Bi₂ScAlO₆ in P4/mmm (external pressure of 4 GPa) was studied in DFT (PBE) (remark: doubtful), where its hole effective mass (harmonic mean over directions) equals 1.467 m_e. NaAuRe2O8 in I-4 (at 3 GPa) was studied in DFT (PBEsol) (remark: doubtful), where its hole effective mass (harmonic mean over directions) equals 3.913 m_e. An ultrathin sheet of tungsten ditelluride was studied in DFT-LDA, where its hole effective mass (harmonic mean over directions) equals 0.428 m_e and its mean in-plane stiffness (2D Young's modulus) equals 99.70 N/m. Within PW91, zirconium silicate in Cmmm is found to have a hole effective mass (harmonic mean over directions) of 1.691 m_e. Within DFT-LDA, lanthanum yttrium oxide in R3̄c (remark: doubtful) is found to have a hole effective mass (harmonic mean over directions) of 0.932 m_e. Within DFT (PBEsol), Sc2GeSiO7 in Cm (remark: doubtful) is found to have a hole effective mass (harmonic mean over directions) of 3.024 m_e. Within GLLB-SC, Li₄SiGeO₆ in Cm (uniaxially strained by -1.2% along [001]) (remark: doubtful: the differences between the cells may be largely numerical noise or rounding) is found to have a hole effective mass (harmonic mean over directions) of 3.068 m_e. Within DFT (PBEsol), rhombohedral barium titanate (uniaxially strained by +1.6% along [0001]) (remark: doubtful) is found to have a hole effective mass (harmonic mean over directions) of 1.176 m_e. Within DFT (r2SCAN), Zn₃SeTe₂ in P3m1 is found to have a hole effective mass (harmonic mean over directions) of 0.300 m_e. mercury titanate in R3̄c (under uniaxial strain of +2% in the [11̄00] direction, other dimensions fixed) was studied in DFT (PBEsol), where its hole effective mass (harmonic mean over directions) equals 3.759 m_e, its elastic strain energy equals 4.234 meV atom⁻¹ and its uniaxial stress (tension positive) equals 6.322 GPa. BeCd₂ZnSe₄ in Pm was studied in DFT (PBE), where its hole effective mass (harmonic mean over directions) equals 0.282 m_e. Within DFT (r2SCAN), barium manganite in R3m (+3% equibiaxial strain in (0001)) (remark: doubtful) is found to have a hole effective mass (harmonic mean over directions) of 2.519 m_e.